Simulation summary

interstitial P in the amorphous film of an a-Ti0.50(Si,Ge)0.50/Si0.5Ge0.5 contact (site 1, 1 Ti, 2 Ge and 4 Si neighbors, sample 14) / a tunnelling model on r2SCAN (our DFT code, on VASP's structure) / log10 of the specific contact resistance in Ω cm² -9.01
Σ9(114) grain boundary in Cu with substitutional S at the loose site / r2SCAN meta-GGA / segregation energy normalized by the number of defects -0.274 eV / boundary energy γ 0.571 J m-2 / excess free volume 0.887 Å
wide sample 5 of the contact of amorphous Ti0.50Si0.50 on silicon with Si replaced by As at plane 4, site 1 (4 Si neighbours) / HSE06 + SOC / segregation energy ΔE_seg vs. bulk -0.607 eV / ΔΦ_Bn -0.505 eV
monolayer Pd/Au(111) surface with oxygen adsorbed from 300 L of O2 at 600 K / kinetic Monte Carlo on r2SCAN (our DFT code) / O coverage 0.24 ML
O_ads on Cu(111) covered with one monolayer of Al / PET-MAD (a learned potential) (remark: a layer is far from its own lattice) / adsorption energy of atomic oxygen at 1/4 monolayer coverage -4.85 eV / oxygen adsorption energy for the coverage step from 1/4 to 1/2 ML -4.82 eV / adsorption energy of oxygen on increasing the coverage from 1/2 to 1 ML -4.79 eV / ν(O–surface) at 1/4 ML coverage 512 cm-1
Σ5(310) GB of W (2-fold cell) interstitially co-doped with C at position 1 and H at position 2 / PET-MAD (a learned potential) / segregation energy normalized by the number of defects -1.80 eV / excess free volume 0.447 Å
Σ5 twist (100) grain boundary in Cu with its roomy atom taken out, in a 2-fold cell / PET-MAD (a learned potential) / segregation energy normalized by the number of defects 0.188 eV / boundary energy γ 1.16 J m-2 / excess free volume 0.452 Å
As_Si at the a-Ti0.33(Si,Ge)0.67/Si0.5Ge0.5 contact (sample 4, plane 1, site 3, neighbors: 2 Ti, 2 Ge, 2 Si) / HSE06 + SOC / segregation energy ΔE_seg vs. bulk -0.608 eV / ΔΦ_Bn -0.0914 eV
Si(0)-Si(III)-O hop of Ga at a rough interface between (001)-oriented silicon and SiO2 (entry 1, 2.35 Å Si-Si bond, 115° Si-O-Si angle) subjected to +0.4% strain / HSE06 (VASP, on relaxed structures) / energy change ΔE of the diffusion jump 0.432 eV / migration energy barrier 0.503 eV
In for Si in plane 2 (site 4, with 1 Ti and 4 Si as neighbours) at a contact of amorphous Ti0.33Si0.67 on Si, sample 1 / PET-MAD (a learned potential, unrelaxed) / segregation energy ΔE_seg vs. bulk -0.495 eV
BCl + H3Si–SiCl3 insertion reaction / ωB97M-V (PySCF) / E(TS) − E(separated reactants) for insertion 39.86 kJ/mol / energy of reaction -222.68 kJ/mol / singlet-triplet energy difference of the attacking reactant 253.31 kJ/mol
C_Si defect at film site 1 of Si/a-Ti0.50Si0.50 interface sample 11 (coordination environment: 6 Ti, 2 Si) / HSE06 + SOC (our DFT code) / segregation energy ΔE_seg vs. bulk 0.389 eV / ΔΦ_Bn -0.0161 eV
oxygen on a monolayer of Mg on Zr(0001) / PET-MAD (a learned potential) / adsorption energy of atomic oxygen at 1/4 monolayer coverage -5.71 eV / oxygen adsorption energy for the coverage step from 1/4 to 1/2 ML -6.01 eV / adsorption energy of oxygen on increasing the coverage from 1/2 to 1 ML -5.84 eV / ν(O–surface) at 1/4 ML coverage 340 cm-1
B substituting for Si in plane 4 (site 1, 4 Si neighbors) at the a-Co0.50Si0.50/Si interface, sample 3 / r2SCAN meta-GGA / ΔV on dopant incorporation -10.4 Å^3 / energy change remaining after removal of the dopant -0.021 eV / unrecovered volume change after removing the dopant (magnitude) 0.77 Å^3
Sb substituting for Si in plane 3 (site 4, 4 Si neighbors) at the a-Ti0.50Si0.50/Si interface, sample 14 / HSE06 (our DFT code, unrelaxed) / segregation energy ΔE_seg vs. bulk -0.618 eV / ΔΦ_Bn -0.415 eV
O/Pt(111) (ε = +1.5%) / PET-MAD (a learned potential) / adsorption energy of atomic oxygen at 1/4 monolayer coverage -2.22 eV / oxygen adsorption energy for the coverage step from 1/4 to 1/2 ML -1.60 eV / adsorption energy of oxygen on increasing the coverage from 1/2 to 1 ML -0.549 eV / ν(O–surface) at 1/4 ML coverage 439 cm-1